Simulation summary

| crystal | symmetry | functional | result |
|---|---|---|---|
| RbKBiF6 | P-31c | r2SCAN meta-GGA | hole mass (in the ab plane) 22 m_e |
| Ba5NbN4F2 | Amm2 | r2SCAN meta-GGA | hole mass (along b) 1.6 m_e; hole mass (along c) 4.3 m_e; hole mass (along a) 15 m_e |
| LiAg2PbF8 | P1 | r2SCAN meta-GGA | hole mass (at 16° from c) 5.6 m_e; hole mass (at 23° from the normal to the ac plane) 31 m_e; hole mass (at 23° from a) 34 m_e |
| Li4FeN2 | P-1 | r2SCAN meta-GGA | hole mass (at 21° from [01−1]) 4.0 m_e; hole mass (at 16° from the normal to the bc plane) 6.5 m_e; hole mass (at 6° from [011]) 21 m_e |
| Cs6I5 | C2/m | r2SCAN+rVV10 | hole mass (at 5° from the normal to the bc plane) 2.3 m_e; hole mass (at 5° from c) 3.6 m_e; hole mass (along b) 4.4 m_e |
| Mn3CrP6Te2O24 | P1 | r2SCAN+U | hole mass (at 2° from [101]) 16 m_e |
| NaV4O10 | P-1 | r2SCAN+U | hole mass (at 4° from b) 5.5 m_e; hole mass (at 11° from the normal to the bc plane) 13 m_e |
| KMnH2Cl8 | P-1 | r2SCAN+U+rVV10 | hole mass (at 15° from the normal to the ab plane) 3.7 m_e; hole mass (at 25° from [110]) 4.9 m_e; hole mass (at 21° from the normal to the bc plane) 29 m_e |
| Ba2CoSbO6 | C2/m | r2SCAN+U | hole mass (at 3° from [101]) 3.7 m_e; hole mass (at 4° from [10−1]) 7.9 m_e; hole mass (along b) 10 m_e |
| BaRuV2O8 | C2/m | r2SCAN meta-GGA | hole mass (along b) 1.0 m_e; hole mass (along a) 3.0 m_e |